1. Ni1 Si1 (space group Pnma, #62), no deviation from stoichiometry: r2SCAN + transition-state theory with r2SCAN vibrations (remark: this method missed its lab check on diffusion in compounds; a lower path may exist) Arrhenius activation energy at 300 °C of the net-transport (not tracer) diffusivity of Ni (along a) 3.39 eV, log10 of the net-transport (not tracer) diffusivity of Ni in cm²/s at 100 °C (along a) -46.2, log10 of the net-transport (not tracer) diffusivity of Ni in cm²/s at 300 °C (along a) -30.2, log10 of the net-transport (not tracer) diffusivity of Ni in cm²/s at 400 °C (along a) -25.8, prefactor of the net-transport (not tracer) diffusivity of Ni (along a) 0.4 cm²/s, activation volume of the net-transport (not tracer) diffusivity of Ni (along a) 0.80 atomic volumes